Calculated properties

Within HSE06 hybrid DFT, the (100) surface of SrCa4S5 (space group C2/m) (11.6 Å film) is found to have a calculated minimum vertical band gap of 2.241 eV.